| formula | space group | functional | bulk modulus K [GPa] |
|---|---|---|---|
| Na<sub>3</sub>TaSe<sub>4</sub> | I-42m, #121 | HSE06 | 20 |